Computed values

When Na5AuBr4 (space group C2/m) is calculated with r²SCAN, the volume is 26.2 Å³ per atom. We ran LDA on a (110) slab of Pd2NiAu3Sn6 (space group C2/m, No. 12) (12.1 Å thin film) and found that its work function is 4.64 eV. When Hf3Rh2CuGaAl2 (space group Cm, No. 8) is calculated with HSE, the density of states within about 0.4 eV of the Fermi level is 0.246 states/eV per atom. When the (11-20) surface of Al4P3As (space group P3m1) (7.8 Å film) is calculated with HSE, the surface energy is 0.83 J/m². When a neutral P-site vacancy (V_{P}) (site 2 of 3) in La2Rh3ZnP4 (space group P-4m2, No. 115) (30-atom simulation cell) is calculated with r²SCAN, the density of states within about 0.4 eV of the Fermi level is 0.387 states/eV per atom. We ran r²SCAN on a (001) slab of CaLa2Zn (space group Immm, No. 71) (6.1 Å thin film) (remark: doubtful) and found that its density of states within about 0.2 eV of the Fermi level is 1.547 states/eV per atom. When the (11-20) surface of Co4Pt2Cu (space group R-3m) (5.2 Å film) is calculated with optB88-vdW (remark: doubtful: it includes the strain energy of another functional's geometry), the surface energy is 2.34 J/m². When a (10-10) slab of AlGeO3 (space group P-31m, No. 162) (12.6 Å thin film) is calculated with r²SCAN, the electron affinity is 3.10 eV. We ran GGA-PBEsol on a (100) slab of BaGa (space group I4/mmm, No. 139) (14.6 Å thin film) and found that its work function is 3.24 eV. When InBiTe2 (space group R3m, No. 160) is calculated with r²SCAN, the hole mass (harmonic mean over directions) is 0.241 m_e. When a (101) slab of MgIn2Po4 (space group I-42m, No. 121) (5.7 Å thin film) is calculated with HISS, the electron affinity is 4.27 eV. We ran GGA-PBEsol on cubic perovskite BaMoO3 (space group Pm-3m) and found that its volume is 12.9 Å³ per atom. We ran rev-vdW-DF2 on a (100) slab of Ag8Al3 (space group C2/m, No. 12) (8.8 Å thin film) and found that its calculated band gap is 0.00 eV. We ran r2SCAN+D3(BJ)-ATM on the (110) surface of Ca5Pd4Ag (space group P4/mmm) (9.9 Å film) (remark: doubtful: it includes the strain energy of another functional's geometry) and found that its surface energy is 0.90 J/m². When V6Pd3Ni2Ag (space group C2/m, No. 12) is calculated with HSE, the volume is 13.2 Å³ per atom. When SrPdSi3 (space group I4mm) is calculated with HSE, the density of states within about 0.4 eV of the Fermi level is 0.279 states/eV per atom.